| Formula | Case | Functional | Remark | Result |
|---|---|---|---|---|
| H-Si(100) surface (2×1, 1 H on each dimer atom) | etch step (*Si)2(*SiH)SiH + NF2(g) → (*Si)2(*SiH)Si• + NHF2(g) (NF2• taking H), 1.18 nm² supercell | r2SCAN+rVV10 | not checked against measurements | adsorption energy ΔE$_{ads}$ of the unreacted species (more negative = more strongly bound) -0.15 eV; reaction energy from separated reactants to separated products 0.26 eV; adsorbed product complex energy with respect to the isolated reactants 0.00 eV; desorption energy of the gas-phase product 0.26 eV |
| α-quartz SiO$_2$(0001) at a coverage of 9.7 F nm⁻² | etch step (*O)2SiF2 + CF2(g) → (*O)SiF2-CF2-*O (CF2 inserting into the Si-O back bond), 1.44 nm² supercell | HSE06-D3(BJ)//r2SCAN+rVV10 | not checked against measurements | adsorption energy ΔE$_{ads}$ of the unreacted species (more negative = more strongly bound) -0.19 eV; relative energy of the product (separated reactants = 0) -0.60 eV |